{"compound": "PdAsS", "space_group": "P213", "system": "neutral S vacancy, S-rich", "method": "r2SCAN meta-GGA", "E_form [eV]": 1.53}
{"compound": "InSiO3", "space_group": "P-31m", "system": "substitutional S on the O site, in the growth that favours it most", "method": "r2SCAN with HSE06 band edges", "remark": "further charges may be stable", "energy of defect formation with the Fermi level at the gap centre [eV]": 2.24}
{"compound": "copper gallium fluoride (Cu2GaF6)", "space_group": "Pnnm", "system": "(1 0 0) slab, outermost layer 2 F, subsurface F", "method": "r2SCAN meta-GGA", "E_vac − EF [eV]": 5.91}
{"compound": "intermetallic WCo3", "space_group": "P-6m2", "system": "(10-11) slab, outermost layer Co, subsurface W", "method": "r2SCAN meta-GGA", "E_vac − EF [eV]": 4.57}